ZrIr3Pt2Al2(113) slab (P4/mmm)
functional: r2SCAN
surface energy: 2.4 J/m2

ZnSb2O4 (P42/mbc)
functional: the study of doping limits (r2SCAN, against HSE06's band edges)
p-type doping limit above the valence-band top: 1.42 eV
n-type doping limit below the conduction-band bottom: 0.37 eV